Simulation summary

Crystal & Functional & Remark & Result \\
\hline
CH3NH2(a) → CH3(a) + NH2(a) on the ruthenium (0001) surface & rev-vdW-DF2 & this method missed its lab check & activation barrier from the adsorbed reactant 1.99 eV; energy of the transition state relative to the gas-phase reactant 0.61 eV \\
CH2C(C)O* dissociation to CHC(C)O* + H* at the (110) surface of molybdenum & optB88-vdW//rev-vdW-DF2 & the same calculation in rev-vdW-DF2 missed its lab check & activation barrier from the adsorbed reactant 1.10 eV \\